Simulation summary

r2SCAN meta-GGA run on SrPd2Ga2 (P4/nmm) finished: elastic shear modulus = 21 GPa, modulus of elasticity = 58 GPa